First-principles data

Q: What does DD-PBE0 on HSE06 geometries give for a La dopant on a Hf site complexed with a Si dopant on a Hf site in HfO₂ [#29] (charge 0, spin 1/2, about C1 symmetry, nucleus: Hf with 7 O at 2.05 to 2.31 Å, 2.16 Å from the atom with the most spin) (remark: a lower, rearranged state exists; the electron may be partly the host's own; the isotropic part lacks core polarization)?
A: The ¹⁷⁷Hf Fermi contact hyperfine interaction is -3.89 MHz and the dipolar ¹⁷⁷Hf hyperfine coupling constant T (A∥ = a_iso + 2T) is 2.13 MHz.